Pb8PdPt (space group C222, no. 21) / PBE / density of states within about 0.4 eV of the Fermi level 0.496 states/eV per atom
TaSi2C2Sn (space group Imm2), N substituting for C (next to 4 Si), 10% N / PBEsol / density of states within about 0.4 eV of the Fermi level 0.295 states/eV per atom
FeInO3 (space group P6_3/mmc, no. 194) / RPBE / density of states within about 0.4 eV of the Fermi level 0.322 states/eV per atom / spin polarisation near the Fermi level 8.76 % / largest spin moment on one atom 3.932 μB
1T-PdTe2, Cl_{Te}, 1-in-18 doping, with +0.8% equibiaxial strain parallel to (0001) / PBE / density of states within about 0.4 eV of the Fermi level 0.499 states/eV per atom
ordered TaWGe1.5Si2.5 (space group Pm, no. 6) / AM05 / density of states within about 0.4 eV of the Fermi level 0.258 states/eV per atom
AgPdZn2 (space group P2/m, no. 10) / PBEsol / density of states within about 0.4 eV of the Fermi level 0.288 states/eV per atom / energy of mixing from AgZn and PdZn in the R-3m structure -13.74 meV/atom
GeSb2Se2Te2 (space group R-3m, no. 166) / TPSS / density of states within about 0.4 eV of the Fermi level 0.312 states/eV per atom
MoNbW2 (space group P2/m, no. 10), Hf_{Nb}, doped with 25% hafnium, biaxially strained by +1% in the ordered crystal's own (001) plane / WC / density of states within about 0.4 eV of the Fermi level 0.484 states/eV per atom
delta-H2Ti, neutral V_{Ti}, 48-atom supercell / r²SCAN+rVV10 / density of states within about 0.4 eV of the Fermi level 0.405 states/eV per atom
CNbTa (space group P3m1, no. 156) / SCAN / density of states within about 0.4 eV of the Fermi level 0.301 states/eV per atom
CNTaW (space group Pmm2, no. 25), P_{C}, substitution level 1/8 / PBEsol (remark: doubtful: the average over energy may be far from the value at the Fermi level itself, and can even change the other way) / density of states within about 0.4 eV of the Fermi level 0.099 states/eV per atom
CsCl-type LiAg (space group Pm-3m) / PBE / density of states within about 0.4 eV of the Fermi level 0.291 states/eV per atom / shear modulus (Hill average) 15.75 GPa / Young's modulus (Hill average) 42.14 GPa / highest zone-centre vibration of the computed cell 375.7 cm⁻¹ / Poisson's ratio (Hill average) 0.338
ordered Hf0.25Ti0.75N (space group Pmmm, no. 47), P_{N} (site 2 of 3), doped with 12.5% phosphorus / PW91 / density of states within about 0.4 eV of the Fermi level 0.414 states/eV per atom
Al4Sr (space group I4/mmm, no. 139), Na_{Sr}, substitution level 1/5 / PBEsol / density of states within about 0.4 eV of the Fermi level 0.287 states/eV per atom
FeMn (space group Pm-3m, no. 221), Ni_{Mn}, doped with 25% nickel / LAK / density of states within about 0.4 eV of the Fermi level 0.863 states/eV per atom / spin polarisation near the Fermi level -67.14 % / net spin moment of the cell 23.55 μB / largest spin moment on one atom 3.608 μB
Mn2MoSi (space group Fm-3m, no. 225), neutral Mn_{Si}, 32-atom supercell / rev-vdW-DF2 / density of states within about 0.4 eV of the Fermi level 0.574 states/eV per atom / spin polarisation near the Fermi level 8.97 % / net spin moment of the cell 1.191 μB / largest spin moment on one atom 1.351 μB
Ag3Sb (space group Pmmn, no. 59), Si_{Sb}, +1% equibiaxial strain parallel to (010), Si doping level 12.5% / PBE / density of states within about 0.4 eV of the Fermi level 0.271 states/eV per atom
AgCu5Sn2 (space group Pmm2, no. 25), Ga_{Sn} (site 1 of 2), doped with 12.5% gallium / PBE / density of states within about 0.4 eV of the Fermi level 0.274 states/eV per atom
ordered GeSTe0.5Se0.5, ultrathin sheet / rSCAN / density of states within about 0.4 eV of the Fermi level 0.259 states/eV per atom
MgSc4CdAl2 (space group R-3m), neutral Sc-on-Cd antisite, 32-atom cell / PBE+rVV10L / density of states within about 0.4 eV of the Fermi level 0.827 states/eV per atom
ordered Si0.5Ge0.5C (space group P4/mmm, no. 123) / RPBE / density of states within about 0.4 eV of the Fermi level 0.271 states/eV per atom
C2N2Ti3V (space group C2/m, no. 12) / revTPSS / density of states within about 0.4 eV of the Fermi level 0.399 states/eV per atom
Pt3PdGeSi3 (space group Pm), Ga substituting for Si (next to 2 Ge, 1 Pd and 5 Pt), 8.33% Ga / PBEsol / density of states within about 0.4 eV of the Fermi level 0.251 states/eV per atom
AlLi2Pd (space group F-43m, no. 216) / PBE (remark: doubtful) / density of states within about 0.4 eV of the Fermi level 0.379 states/eV per atom
Sn2GeSi (space group R-3m) / optB88-vdW / density of states within about 0.4 eV of the Fermi level 0.136 states/eV per atom / shear modulus (Hill average) 26.84 GPa / Young's modulus (Hill average) 66.93 GPa / elastic constant C11 80.06 GPa / elastic constant C12 28.45 GPa / elastic constant C13 21.83 GPa
Cu2Ge2La (space group I4/mmm, no. 139), Si_{Ge}, doped with 10% silicon / r2SCAN / density of states within about 0.4 eV of the Fermi level 0.262 states/eV per atom
MnFe2Pd2Ni7 (space group Pm) / LDA / density of states within about 0.4 eV of the Fermi level 0.873 states/eV per atom / spin polarisation near the Fermi level -40.65 % / largest spin moment on one atom 3.300 μB
N3Ti2Zr (space group P-3m1, no. 164), Bi_{Zr}, substitution level 1/4 / vdW-DF2 / density of states within about 0.4 eV of the Fermi level 0.391 states/eV per atom
WCo3 (space group Pm-3m), neutral B interstitial, 32-atom cell / PBE+rVV10L / density of states within about 0.4 eV of the Fermi level 0.779 states/eV per atom / spin polarisation near the Fermi level -7.18 % / net spin moment of the cell 3.691 μB / largest spin moment on one atom 0.260 μB
ordered Ta0.5Nb0.5C (space group P4/mmm, no. 123) / rev-vdW-DF2 / density of states within about 0.4 eV of the Fermi level 0.343 states/eV per atom
CrMnO4 (space group Cmmm, no. 65), neutral V_{Mn}, 24-atom supercell / r2SCAN / density of states within about 0.4 eV of the Fermi level 0.227 states/eV per atom / spin polarisation near the Fermi level -59.49 % / net spin moment of the cell 4.949 μB / largest spin moment on one atom 2.342 μB
Hf3TiN4 (space group Cmmm) / PBEsol / density of states within about 0.4 eV of the Fermi level 0.365 states/eV per atom